With PBEsol on r2SCAN geometries, we obtain for K on Ta's site in amorphous Ta50C25N25 (mean over sites) (remark: not checked against measurements; a learned potential made the glass; some hops end in hardly any well; only 1 site gave a value; sites were chosen for an easy hop of the host's atom) a vacancy exchange barrier with a neighboring Ta vacancy of 0.21 eV. With RPBE on r2SCAN geometries, we obtain for substitutional rhenium on an tantalum site in a-Ru37Ta37N26 (mean across local environments, one per site) (remark: not checked against measurements; a learned potential made the glass; only 2 sites gave a value; sites were chosen for an easy hop of the host's atom) a vacancy exchange barrier with a neighboring Ta vacancy of 1.51 eV. With RPBE on r2SCAN geometries, we obtain for Y on Ta's site in amorphous Ta50N32O18 (mean over sites) (remark: not checked against measurements; a learned potential made the glass; sites were chosen for an easy hop of the host's atom) a vacancy exchange barrier with a neighboring Ta vacancy of 0.42 eV. With DFT (r2SCAN), we obtain for substitutional potassium on an tantalum site in a-Ru37Ta37N26 (mean across local environments, one per site) (remark: not checked against measurements; a learned potential made the glass; only 1 site gave a value; sites were chosen for an easy hop of the host's atom) a vacancy exchange barrier with a neighboring Ta vacancy of 0.31 eV and an excess activation energy of vacancy-mediated hopping over Ta's own (hop barrier difference less vacancy binding) of -1.22 eV. With PBEsol on r2SCAN geometries, we obtain for Bi on Ta's site in amorphous Ni50Ta50 (mean over sites) (remark: not checked against measurements; a learned potential made the glass; some hops end in hardly any well; only 2 sites gave a value; sites were chosen for an easy hop of the host's atom) a vacancy exchange barrier with a neighboring Ta vacancy of 0.16 eV.